amorphous InGaZnO4 with 6.9 OH per nm², surface Ga atom (bonded to 4 O, and to F of the adsorbate; 1.1 Å below the adsorbate-free surface's top heavy atom) beside the adsorbed product of the step O-H* + WF6 → O-WF5* + HF, coverage 0.86 per nm² by r²SCAN+rVV10 (remark: one small patch, and a learned potential made the glass; the surface is metastable, as it has a lower form; the product may have lower forms) -> Ga-O bond length (min) 1.84 Å, distance from Ga to its farthest bonded O neighbor 1.97 Å, length of the Ga-F bond to the adsorbed species 1.94 Å
bare β-Ga2O3(010), surface Ga atom (bonded to 3 O, and to O of the adsorbate; 0.2 Å below the adsorbate-free surface's top heavy atom) beside reacted acetylacetone (enol) (split into C5H7O2 (on Ga) and H (on O)), coverage 0.73 per nm² by r²SCAN+rVV10 (remark: the surface is metastable, as it has a lower form; other products may be lower) -> Ga-O bond length (min) 1.76 Å, distance from Ga to its farthest bonded O neighbor 1.85 Å, length of the Ga-O bond to the adsorbed species 1.93 Å